compound	space group	system	method	calculated electronic band gap [eV]
MoWCo4Ni2	Cmmm	+1.2% biaxial strain in the (010) plane	GGA-PBEsol	0.00
S4 Sc3	I-43d, No. 220	-	HISS	0.00
Cu2 Sb1 Te4 Y1	P2/m, No. 10	-	HSE	1.59
Ba1 Ir1 O6 Pb1	P312, No. 149	-	DFT-LDA	0.00
ordered Ge0.5Sn0.25Si0.25O2	Pmmm, No. 47	uniaxially strained by +1% along [001]	optB86b-vdW	1.65
SrMg2Bi2O8	R-3	-	HSE	2.38
Fe14AlSn	Cmmm	-	HSE	0.00
Hg3Be2Se4Te	Imm2	on the lattice of Cd3Be2Se4Te	HISS+SOC	0.86
C5H5FBrN	P2_1/m, No. 11	P = 6 GPa	DD-r2SCANH	4.35
Br4 S1 W1	P-1, No. 2	P = 2 GPa	r2SCAN+D3(BJ)	1.35
BeZn2Se2Te	P3m1	+1.5% biaxial strain in the (10-10) plane	DD-r2SCANH	1.71
HfTaSi2C4	P3m1	-	LDA (VWN)	0.00
Ba1 Ca2 F1 O4 Sc1	I4/mcm, No. 140	-	HSE	5.70
O6 Os1 Sr2 Ti1	Fm-3m, No. 225	-	SCAN+rVV10	0.00
C3 Hf1 Ta2 V1	R3m, No. 160	-	r²SCAN	0.00
ordered Cd0.75Zn0.25S0.5Te0.5	Pmm2, No. 25	-	HSE	1.51